Calculated properties

1. Si₃As₄ in P4̄3m, no. 215: r²SCAN atomic volume 21.6 A^3/atom
2. Cs₂MgTe₂O₆ in C2, no. 5: HSE06 calculated minimum direct band gap 4.70 eV
3. Re₃Ti₃Ge₂Si in P6̄2m, no. 189: r²SCAN E_f -0.68 eV atom⁻¹
4. ErFeC2 in Amm2: PBEsol+DMFT at 600 K with a fixed double counting, paramagnetic (remark: 4f levels left out; 4f moments left out) paramagnetic DMFT band gap 0.0 eV, DMFT mass enhancement 1/Z 1.6, Sommerfeld constant per formula unit calculated within DMFT 13.7 mJ/(mol K²), instantaneous local moment (DFT+DMFT) 1.84 μ_B, DMFT persistent local moment 0.6 μ_B